Simulation summary

Compound, Symmetry, Case, Method, Remark, Result
monoclinic AlGa₃P₂Sb₂, No. 5, (100) plane strained biaxially by -1%, CAM-B3LYP, -, calculated E_g (direct) 4.303 eV
Nb10FeCo, I4/mmm, -, HSEsol, -, magnetic moment 0.14 μ_B/atom
trigonal AlIn₂P₂Sb, No. 164, -, DFT (PBEsol), -, bulk modulus B 76 GPa
orthorhombic CoMo₄Nb, No. 35, -, PET-MAD-S 1.6 (machine-learned potential), -, average volume per atom 15.1 A^3/atom
K2Li2TiSe4, C222, +2.25% shear strain between [100] and [001], DFT (PBEsol), -, total energy per atom referenced to zero strain 0.490 meV/atom; shear stress component 0.266 GPa
tetragonal Au₃CdZr₂, No. 123, -, DFT (PBEsol), -, average volume per atom 18.7 A^3/atom
tetragonal AgMo₄TaW₂, No. 123, -, EAM (force field), -, average volume per atom 16.3 A^3/atom
rhombohedral Al₆As₄GaN₃, No. 160, -, hybrid DFT (HSE06), -, N(E) within ~0.4 eV of E_F 0.038 states/eV per atom
rhombohedral Pd₃Se₂, No. 155, pressure: 7.5 GPa, MACE-MPA-0 (machine-learned potential), -, lowest zone-center optical phonon frequency (negative if imaginary) 97.83 1/cm
monoclinic AgCNS, -, strained +3% in shear between [010] and [100], GAM, -, "orientationally averaged electronic relative permittivity ε_r,∞ 4.325; polarization-averaged long-wavelength refractive index 2.080"
hexagonal Al₅W, No. 182, -, hybrid DFT (HSE06), doubtful: it includes the strain energy of another functional's geometry, ΔH_f -0.18 eV per atom
orthorhombic Hg₂Mg₂SeTe₃, No. 42, -, DFT (r2SCAN), -, ΔH_f -0.67 eV per atom
Sn2GeSi5, Pm, -, HISS, -, calculated E_g (direct) 0.688 eV; direction-averaged hole mass m_h (harmonic mean) 0.168 mₑ
Sc2Pd2Zn, Immm, -, MACE-MPA-0 (machine-learned potential), -, lowest zone-center optical phonon frequency (negative if imaginary) 61.50 1/cm
rhombohedral O₂RbSc, No. 166, -, DFT (LDA), -, calculated E_g (direct) 3.553 eV
tetragonal In₃LaNi, No. 119, -, hybrid DFT (HSE06), -, average volume per atom 23.8 A^3/atom
TaNbWMo, I4/mmm, "-1.5% biaxial strain in the (001) plane, other dimensions held", r2SCAN+SOC, -, N(E) within ~0.2 eV of E_F 0.587 states/eV per atom; total energy per atom referenced to zero strain 13.53 meV/atom; mean in-plane stress (negative in compression) -8.966 GPa
monoclinic CdCu₂SeSiTe₃, No. 8, -, DFT (PBEsol), -, ΔH_f -0.18 eV per atom
cubic InNbTi₂, No. 225, -, PET-OMat-S (machine-learned potential), -, ΔH_f -0.11 eV per atom
hexagonal InScSe₂, No. 194, "(0001) in-plane biaxial strain of +2%, no out-of-plane cell relaxation", PET-OMat-S (machine-learned potential), without LO-TO splitting, top zone-centre optical mode 266 1/cm
tetragonal AsBaBiOSr₃, No. 107, -, hybrid DFT (HSE06), -, density 5.364 g/cm3; mean nearest-neighbour distance 2.880 Å; a-axis lattice constant 4.949 Å; cell parameter along the c axis 17.70 Å; mean nearest-neighbour (NN) separation for strontium 2.743 Å; mean nearest-neighbour (NN) separation for barium 2.674 Å
CeSH, P63/mmc, on the lattice of CeSeH, MGGAC, -, calculated energy gap 0.00 eV
In4As3Sb, R3m, -1% biaxial strain in the (0001) plane, GFN1-xTB (tight binding), without LO-TO splitting, top zone-centre optical mode 231 1/cm
Ga3PAsSb, P3m1, -, DFT (PBEsol), -, average volume per atom 23.7 A^3/atom